Calculated properties

formula  system  method  remark  energy required to remove the adatom from the surface to vacuum as a free atom [eV]
a single Bi adatom on bare θ-TaN(0001), ending in Ta  unreacted with the surface  r2SCAN+rVV10  this method missed its lab check; the program warned about an electronic state; the slab's magnetism may be an artefact  4.68
single Pt adatom on the Co(0001) surface  adsorption only, no surface reaction  RPBE  the same calculation in r2SCAN+rVV10 missed its lab check  4.40
Co monomer on bare MgO(100)  adsorption only, no surface reaction  PBEsol  the same calculation in r2SCAN+rVV10 missed its lab check  1.55
one Ir adatom on Cl/Si(100)-(2×1) with Cl–Si–Si–Cl dimers  including reactive configurations with the surface  rev-vdW-DF2  the same calculation in r2SCAN+rVV10 missed its lab check; an atom lies within the surface; it reacts with the surface, and a lower structure may well be missing  6.04
isolated Ag adatom on TiN(111) with O adsorbed at full coverage on the would-be N sites of the next layer  adsorption only, no surface reaction  r2SCAN+rVV10  this method missed its lab check; an idealized termination  1.29
single Sn adatom on monolayer WSe₂  adsorption only, no surface reaction  rev-vdW-DF2  the same calculation in r2SCAN+rVV10 missed its lab check; the program warned about an electronic state  0.98
single Ag adatom on α-cristobalite SiO2(101) with 4.9 single silanols per nm²  adsorption only, no surface reaction  HSE06+D3(BJ)//r2SCAN+rVV10  the same calculation in r2SCAN+rVV10 missed its lab check  0.30
one Rh adatom on H/Ge(100)-(2×1) with H–Ge–Ge–H dimers  including reactive configurations with the surface  HSE06+D3(BJ)//r2SCAN+rVV10  the same calculation in r2SCAN+rVV10 missed its lab check; it reacts with the surface, and a lower structure may well be missing  3.45